First-principles data

## amorphous InGaZnO4, In atom (bonded to 6 O; 2.59 Å from the defect) at interstitial H (charge +1; as a hydroxyl; nearest metals Zn at 2.2 Å, In at 2.6 Å, Ga at 2.7 Å, In at 2.8 Å and Ga at 2.9 Å)
r2SCAN meta-GGA results
remark: not checked against measurements; a learned potential made the glass; without the cell's charged background, about 0.2 eV higher per unit of positive charge; with the core hole its sign may differ
initial-state In 1s binding-energy shift (relative to its element's mean in the defect-free film): 0.33 eV
initial-state In 1s binding-energy shift (relative to the same atom without the defect): -0.01 eV

## amorphous indium gallium zinc oxide with an atomic ratio of In:Ga:Zn = 4:2:3, In atom (bonded to 5 O; 3.03 Å from the defect) at an O vacancy (charge +2; the missing O was bonded to 2 In, 1 Ga and 1 Zn; nearest metals Ga at 2.1 Å, In at 2.4 Å, In at 2.5 Å, Zn at 2.7 Å and In at 3.0 Å)
r2SCAN meta-GGA results
remark: not checked against measurements; a learned potential made the glass; without the cell's charged background, about 0.2 eV higher per unit of positive charge; with the core hole its sign may differ
initial-state In 1s binding-energy shift (relative to its element's mean in the defect-free film): 0.12 eV
initial-state In 1s binding-energy shift (relative to the same atom without the defect): 0.16 eV